First-principles data

formula  space group  case  functional  remark  result
CaZnO2  P3m1  (0001) plane strained biaxially by +1%  PBEsol  -  energy relative to the unstrained cell 1.789 meV/atom; mean in-plane stress, positive in tension 2.714 GPa
WTi3O8  C2/m  (010) plane strained biaxially by +0.75%  LDA  doubtful  energy relative to the unstrained cell 1.500 meV/atom; mean in-plane stress, positive in tension 3.133 GPa
Mg3ZnS3Se  Pmm2  (001) plane strained biaxially by -2%  PBEsol  -  energy relative to the unstrained cell 3.324 meV/atom; mean in-plane stress, positive in tension -1.180 GPa
CuAu-ordered AlInAs2  P-4m2  (001) plane strained biaxially by +2.4%  MACE-MPA-0 (machine-learned potential)  -  energy relative to the unstrained cell 5.846 meV/atom; mean in-plane stress, positive in tension 1.466 GPa
SnSi3Ge4  Amm2  (010) plane strained biaxially by -2%  PBE  -  energy relative to the unstrained cell 8.475 meV/atom; mean in-plane stress, positive in tension -2.948 GPa
Ga4P2AsSb  I-4  (110) biaxial strain, ε∥ = +1.6%, ε⊥ = 0  GFN1-xTB (tight binding)  -  energy relative to the unstrained cell 5.573 meV/atom; mean in-plane stress, positive in tension 2.212 GPa
SiSn  Pmma  (001) plane strained biaxially by -1.6%  GFN1-xTB (tight binding)  -  energy relative to the unstrained cell 3.502 meV/atom; mean in-plane stress, positive in tension -1.151 GPa
10H-zinc monosulfide  -  uniaxially strained by -1.2% along [0001]  PBE  -  energy relative to the unstrained cell 1.037 meV/atom; uniaxial stress, positive in tension -1.372 GPa
cubic double perovskite ScPb2SbO6  -  (111) biaxial strain, ε∥ = -1.5%, ε⊥ = 0  PBE  doubtful: the cells may differ in a second way, such as a distortion that only some of them made, so their differences needn't come from the stated change  energy relative to the unstrained cell 6.915 meV/atom; mean in-plane stress, positive in tension -5.535 GPa
alpha-trisilicon tetranitride  -  under uniaxial strain of -3% in the [1-100] direction, other dimensions fixed  PBEsol  -  energy relative to the unstrained cell 12.08 meV/atom; uniaxial stress, positive in tension -12.35 GPa
K2PtC2  P-3m1  (11-20) plane strained biaxially by +3%  PET-OMat-S (machine-learned potential)  -  energy relative to the unstrained cell 23.73 meV/atom; mean in-plane stress, positive in tension 4.763 GPa
WMo2S6  -  nanosheet, biaxial strain ε∥ = +0.8%  Stillinger-Weber (force field)  -  energy relative to the unstrained cell 1.553 meV/atom; mean in-plane stress, positive in tension 1.082 N/m